Simulation summary

* vapor-phase elimination of atomic F from TaF(OH) to give Ta(OH): CCSD(T)//ωB97X-D3(BJ) (remark: not checked against measurements; a ground state's spin is unsure; spin-contaminated) dissociation energy at 0 K 6.60 eV
* gas-phase dissociation ZnEt(vinyl) → ZnEt + C2H3: CCSD(T)//ωB97X-D3(BJ) (remark: not checked against measurements) dissociation energy at 0 K 3.52 eV
* vapor-phase elimination of atomic F from InF3 to give InF2: r²SCAN-D4//ωB97X-D3(BJ) (remark: not checked against measurements) dissociation energy at 0 K 4.27 eV
* reaction CH2FCH2F(g) → 2 CH2F(g), parent molecule: 1,2-difluoroethane: ωB97M-V//ωB97X-D3(BJ) (remark: not checked against measurements) dissociation energy at 0 K 3.93 eV
* the gas-phase dissociation CH3OO → OCH3 + O, parent molecule: methylperoxyl radical: r²SCAN-D4//ωB97X-D3(BJ) (remark: not checked against measurements) dissociation energy at 0 K 2.67 eV
* the gas-phase dissociation CrI → Cr + I: ωB97M-V//ωB97X-D3(BJ) (remark: not checked against measurements; includes a large, rough spin-orbit shift) dissociation energy at 0 K 2.64 eV
* gas-phase dissociation ScCl3(SMe2) → ScCl2(SMe2) + Cl: ωB97M-V//ωB97X-D3(BJ) (remark: not checked against measurements) dissociation energy at 0 K 5.26 eV
* vapor-phase elimination of atomic Cl from ScCl3(CO) to give ScCl2(CO): CCSD(T)//ωB97X-D3(BJ) (remark: not checked against measurements) dissociation energy at 0 K 5.09 eV
* gas-phase dissociation ZnMe(OH) → ZnMe + OH: r²SCAN-D4//ωB97X-D3(BJ) (remark: not checked against measurements) dissociation energy at 0 K 4.26 eV
* gas-phase dissociation GaMe3(AsH3) → GaMe3 + AsH3: ωB97M-V//ωB97X-D3(BJ) (remark: not checked against measurements) dissociation energy at 0 K 0.20 eV
* gas-phase dissociation InH2(OEt) → InH(OEt) + H: ωB97M-V//ωB97X-D3(BJ) (remark: not checked against measurements) dissociation energy at 0 K 2.98 eV
* gas-phase dissociation GeMe4 → GeMe3 + CH3: B2GP-PLYP-D3(BJ)//ωB97X-D3(BJ) (remark: not checked against measurements) dissociation energy at 0 K 3.40 eV
* bond scission in a free W(PF3) molecule yielding W and PF3: r²SCAN-D4//ωB97X-D3(BJ) (remark: not checked against measurements; includes a large, rough spin-orbit shift; a ground state's spin is unsure) dissociation energy at 0 K 1.08 eV
* the gas-phase dissociation TaO(OMe)3 → Ta(OMe)3 + O: PBE0-D3(BJ)//ωB97X-D3(BJ) (remark: not checked against measurements) dissociation energy at 0 K 7.83 eV
* C2F5I → CF2I + CF3 (gas phase), parent molecule: pentafluoroiodoethane: CCSD(T)//ωB97X-D3(BJ) (remark: not checked against measurements) dissociation energy at 0 K 3.91 eV
* the gas-phase dissociation ZnHF → ZnF + H: B2GP-PLYP-D3(BJ)//ωB97X-D3(BJ) (remark: not checked against measurements) dissociation energy at 0 K 3.35 eV
* the gas-phase dissociation LaCl2Br → LaClBr + Cl: r²SCAN-D4//ωB97X-D3(BJ) (remark: not checked against measurements) dissociation energy at 0 K 5.28 eV
* gas-phase dissociation BCl2(dmae) → BCl(dmae) + Cl, dmae: 2-dimethylaminoethoxo: ωB97M-V//ωB97X-D3(BJ) (remark: not checked against measurements) dissociation energy at 0 K 5.27 eV
* the gas-phase dissociation MnO(OH)2 → MnO(OH) + OH: PBE0-D3(BJ)//ωB97X-D3(BJ) (remark: not checked against measurements) dissociation energy at 0 K 3.14 eV
* TiCl(OH)2 → TiCl(OH) + OH (gas phase): ωB97M-V//ωB97X-D3(BJ) (remark: not checked against measurements) dissociation energy at 0 K 4.98 eV
* gas-phase dissociation AsHMe → AsH + CH3: r²SCAN-D4//ωB97X-D3(BJ) (remark: not checked against measurements) dissociation energy at 0 K 2.37 eV
* bond scission in a free Ge(OH) molecule yielding Ge and OH: B2GP-PLYP-D3(BJ)//ωB97X-D3(BJ) (remark: not checked against measurements; an atom's spin-orbit lowering may be too small) dissociation energy at 0 K 4.23 eV
* the gas-phase dissociation B(OH) → B + OH: PBE0-D3(BJ)//ωB97X-D3(BJ) (remark: not checked against measurements) dissociation energy at 0 K 6.67 eV
* gas-phase dissociation SnMe(NMe2)3 → Sn(NMe2)3 + CH3: B2GP-PLYP-D3(BJ)//ωB97X-D3(BJ) (remark: not checked against measurements) dissociation energy at 0 K 2.59 eV